DFT results

W(110) (clean surface), Ta atom (in C8H24N4Ta; bonded to 4 N, and to W of the surface) of the adsorbed product of the step Ta(NMe2)5 → Ta(NMe2)4* + NMe2*, coverage 0.88 per nm² / RPBE ΔSCF on r2SCAN+rVV10 geometries (remark: its lab check passed, but had no case like this; its calibration, in a metal, may not carry over; the product may have lower forms; less sure for a transition metal in a compound) / Ta 4f7/2 core-level binding energy relative to E$_{F}$ (calibrated against one experimental peak): 23.72 eV
Ta(110) (clean surface), surface Ta atom (bonded to 10 Ta, and to Cl of the adsorbate; level with the adsorbate-free surface's top heavy atom; one of 5 alike) beside the adsorbed product of the step WCl5 → WCl4* + Cl*, coverage 0.81 per nm² / PBEsol ΔSCF on r2SCAN+rVV10 geometries (remark: its lab check passed, but had no case like this; the product may have lower forms) / Ta 4f7/2 core-level binding energy relative to E$_{F}$ (calibrated against one experimental peak): 21.97 eV / ΔBE(Ta 4f7/2) vs. the substrate peak: 0.41 eV
bare θ-TaN(0001), ending in Ta, surface Ta atom (bonded to 3 N, and to 2 C, O and Mo of the adsorbate; level with the adsorbate-free surface's top heavy atom) beside reacted Mo(CO)6 (split into C5MoO5 (on Ta) and CO (on Ta)), coverage 1.12 per nm² / PBEsol ΔSCF on r2SCAN+rVV10 geometries (remark: its lab check passed, but had no case like this; the surface is metastable, as it has a lower form; its calibration, in a metal, may not carry over; other products may be lower) / Ta 4f7/2 core-level binding energy relative to E$_{F}$ (calibrated against one experimental peak): 23.18 eV
Ir(111) (clean surface), Ta atom (bonded to 5 F, and to Ir of the surface) of intact adsorbed TaF5, coverage 0.98 per nm² / r2SCAN ΔSCF on r2SCAN+rVV10 geometries (remark: its lab check passed, but had no case like this; its calibration, in a metal, may not carry over; less sure for a transition metal in a compound) / Ta 4f7/2 core-level binding energy relative to E$_{F}$ (calibrated against one experimental peak): 26.13 eV
bare, unpassivated (110) GaAs, Ta atom (bonded to 5 N, and to As of the surface) of intact adsorbed Ta(NMe2)5, coverage 0.74 per nm² / r2SCAN ΔSCF on r2SCAN+rVV10 geometries (remark: its lab check passed, but had no case like this; its calibration, in a metal, may not carry over; less sure for a transition metal in a compound) / binding energy E$_{b}$ of the tantalum 4f7/2 level with respect to the vacuum level of the surface without adsorbates (calibrated to one measured line): 29.68 eV
clean monoclinic HfO$_{2}$(-111) surface, Ta atom (in C8H24N4Ta; bonded to 4 N, and to 2 O of the surface) of the adsorbed product of the step Ta(NMe2)5 → Ta(NMe2)4* + NMe2*, coverage 0.76 per nm² / r2SCAN ΔSCF on r2SCAN+rVV10 geometries (remark: its lab check passed, but had no case like this; its calibration, in a metal, may not carry over; the product may have lower forms; less sure, as electrons probably drifted into a level that the hole pulls down; less sure for a transition metal in a compound) / binding energy E$_{b}$ of the tantalum 4f7/2 level with respect to the vacuum level of the surface without adsorbates (calibrated to one measured line): 30.78 eV
clean (001)-oriented C54 TiSi$_{2}$ surface, Ta atom (bonded to 5 N) of intact adsorbed Ta(NMe2)5, coverage 0.64 per nm² / RPBE ΔSCF on r2SCAN+rVV10 geometries (remark: its lab check passed, but had no case like this; the thin slab distorts; the surface is metastable, as it has a lower form; its calibration, in a metal, may not carry over; at best metastable, as a reacted form is lower; a charge-transfer final state, so the main line may lie higher; less sure for a transition metal in a compound) / Ta 4f7/2 core-level binding energy relative to E$_{F}$ (calibrated against one experimental peak): 24.65 eV
bare, unpassivated (0001) surface of the α polymorph of Al$_{2}$O$_{3}$, Ta atom (bonded to 4 N, and to O of the surface) of intact adsorbed Ta(NtBu)(NEt2)3, coverage 0.73 per nm² / HSE06 ΔSCF on r2SCAN+rVV10 geometries (remark: its lab check passed, but had no case like this; partly dissociated, with a bond stretched by over 18%; its calibration, in a metal, may not carry over; less sure for a transition metal in a compound) / binding energy E$_{b}$ of the tantalum 4f7/2 level with respect to the vacuum level of the surface without adsorbates (calibrated to one measured line): 29.96 eV
hydroxylated (0001) surface of hexagonal La$_{2}$O$_{3}$ with 10.0 OH groups per nm², Ta atom (in C12H29N3Ta; bonded to 3 N, and to 2 O of the surface) of the adsorbed product of the step O-H* + Ta(NtBu)(NEt2)3 → O-Ta(NtBu)(NEt2)2* + HNEt2, coverage 0.83 per nm² / PBEsol ΔSCF on r2SCAN+rVV10 geometries (remark: its lab check passed, but had no case like this; one of several forms of this termination; the surface is metastable, as it has a lower form; its calibration, in a metal, may not carry over; the product may have lower forms; a little less sure, as it converged slowly; less sure for a transition metal in a compound) / binding energy E$_{b}$ of the tantalum 4f7/2 level with respect to the vacuum level of the surface without adsorbates (calibrated to one measured line): 27.31 eV
amorphous InGaZnO4 with 6.9 OH per nm², Ta atom (in C8H19N2Ta; bonded to 2 N, and to 3 O of the surface) of the adsorbed product of the step O-H* + O-Ta(NtBu)(NEt2)2* → (O)2Ta(NtBu)(NEt2)* + HNEt2 (earlier: Ta(NtBu)(NEt2)3 binds at O-H and loses NEt2 as HNEt2), coverage 0.86 per nm² / r2SCAN ΔSCF on r2SCAN+rVV10 geometries (remark: its lab check passed, but had no case like this; one small patch, and a learned potential made the glass; the surface is metastable, as it has a lower form; its calibration, in a metal, may not carry over; the product may have lower forms; less sure for a transition metal in a compound) / binding energy E$_{b}$ of the tantalum 4f7/2 level with respect to the vacuum level of the surface without adsorbates (calibrated to one measured line): 28.80 eV
bare, unpassivated (10-10) AlN, Ta atom (in Cl4Ta; bonded to 4 Cl, and to 2 N of the surface) of reacted TaCl5 (split into Cl4Ta (on Al and N) and Cl (on Al)), coverage 1.08 per nm² / r2SCAN ΔSCF on r2SCAN+rVV10 geometries (remark: its lab check passed, but had no case like this; its calibration, in a metal, may not carry over; other products may be lower; less sure for a transition metal in a compound) / binding energy E$_{b}$ of the tantalum 4f7/2 level with respect to the vacuum level of the surface without adsorbates (calibrated to one measured line): 30.83 eV
Ta$_{2}$O$_{5}$ (amorphous, 4.7 surface OH per nm²), surface Ta atom (bonded to 5 O, and to O of the adsorbate; 1.9 Å below the adsorbate-free surface's top heavy atom) beside intact adsorbed MoO2Cl2, coverage 0.79 per nm² / HSE06 ΔSCF on r2SCAN+rVV10 geometries (remark: its lab check passed, but had no case like this; one small patch, and a learned potential made the glass; the surface is metastable, as it has a lower form; its calibration, in a metal, may not carry over; less sure for a transition metal in a compound) / binding energy E$_{b}$ of the tantalum 4f7/2 level with respect to the vacuum level of the surface without adsorbates (calibrated to one measured line): 31.15 eV